(101) surface of α-cristobalite SiO2 with 4.9 Q³ silanols/nm², band of the O-H stretch of weakly hydrogen-bonded OH bonded to Si (the lower in wavenumber of 2 such; one mode per cell) at the reacting site after the step La-O-H* + HfCl4 → La-O-HfCl3* + HCl (earlier: LaCp3 binds at O-H and loses Cp as CpH, then H2O replaces the grafted group's Cp with OH, releasing CpH (twice)), computational cell 1.6 nm² in area by rev-vdW-DF2 (remark: such values missed their lab check in r2SCAN+rVV10; the product may have lower forms) → band position (harmonic approximation) 3540 cm^-1